Y$_{4}$SeTe$_{5}$ [C2/m], -2.4% biaxial strain in the (010) plane / MACE-MPA-0 (machine-learned potential) / volume 33.3 Å³/atom
LaFeAl$_{2}$O$_{6}$ [P4/mmm] / SevenNet-l3i5 (machine-learned potential) (remark: not the ground state) / volume 10.3 Å³/atom
NbCoCu4 [F-43m] / HSE06 / volume 12.4 Å³/atom
Cu$_{2}$GeTe$_{3}$ [Cc] / MACE-MPA-0 (machine-learned potential) / volume 27.7 Å³/atom